Calculated properties

| Compound | Symmetry | Method | Remark | ΔE_f [eV/atom] |
|---|---|---|---|---|
| Y4Ni4Ga | C2/m | DFT-HSE06 | doubtful: it includes the strain energy of another functional's geometry | -0.49 |